## Y-doped wurtzite ZnO with Y on 12.5% of cation sites and charge-compensating vacancies on 6.25% of cation sites, unstressed, disorder represented by a single Zn39Y6O48 quasirandom cell
LDA results
remark: not checked against measurements
static permittivity perpendicular to c (at fixed strain): 11.63
static permittivity along c (at fixed strain): 11.21